{"compound": "H2 adsorbed on Ru(10-15) precovered with 14.8 H per nm²", "system": "1.35 nm² cell", "method": "rev-vdW-DF2", "remark": "an adsorbed state may be short-lived; it may split as it lands; the layer has a lower arrangement that the search missed", "shortest H–Ru bond length between adsorbate and surface [Å]": 1.76, "intramolecular H–H bond length of the adsorbed species [Å]": 0.89}